DFT (r2SCAN) run on RhPd2Pt5 in Fmmm finished: average spin moment per Rh atom including induced moments = 1.22 Bohr magnetons, average spin moment per Pd atom including induced moments = 0.34 Bohr magnetons
DFT (r2SCAN) run on L12 Pd3Pt in Pm-3m finished: average spin moment per Pd atom including induced moments = 0.30 Bohr magnetons, average spin moment per Pt atom including induced moments = 0.35 Bohr magnetons
r²SCAN+U run on Fr2KMn2F7 in I4/mmm finished: average spin moment per Mn atom including induced moments = 5 Bohr magnetons
r²SCAN+U+rVV10 run on trigonal RbNiRhCl6 in P312 finished: average spin moment per Ni atom including induced moments = 2 Bohr magnetons
DFT (r2SCAN) run on tetragonal TlNi2Se2 in I4/mmm finished: average spin moment per Ni atom including induced moments = 0.94 Bohr magnetons
r²SCAN+U run on Bi2FeTiO6 in C2/c finished: average spin moment per Fe atom including induced moments = 4 Bohr magnetons
DFT (r2SCAN) run on tetragonal V2RhPd in P4/mmm (remark: With all its spins parallel, the crystal lies 21 meV per spin above this order in r2SCAN, which is far less than in the model. So its spins don't follow the model, and none of these values can be relied on) finished: average spin moment per V atom including induced moments = 0.90 Bohr magnetons
r²SCAN+U run on rhombohedral Na4Sc3CrO8 in R-3m finished: average spin moment per Cr atom including induced moments = 3 Bohr magnetons
DFT (r2SCAN) run on monoclinic CoTaTe2 in P21/c (remark: With all its spins parallel, the crystal lies 21 meV per spin above this order in r2SCAN+rVV10, which is far less than in the model. So its spins don't follow the model, and none of these values can be relied on) finished: average spin moment per Co atom including induced moments = 0.63 Bohr magnetons
DFT (r2SCAN) run on cubic V6PdGa in Pm-3 (remark: With all its spins parallel, the crystal lies 14 meV per spin above this order in r2SCAN, which is far less than in the model. So its spins don't follow the model, and none of these values can be relied on) finished: average spin moment per V atom including induced moments = 1.11 Bohr magnetons
DFT (r2SCAN) run on Hf2MnGa2 in C2/m finished: average spin moment per Mn atom including induced moments = 3.38 Bohr magnetons
DFT (r2SCAN) run on cubic V6RhSn in Pm-3 (remark: With all its spins parallel, the crystal lies 2.4 meV per spin above this order in r2SCAN, which is far less than in the model. So its spins don't follow the model, and none of these values can be relied on) finished: average spin moment per V atom including induced moments = 0.60 Bohr magnetons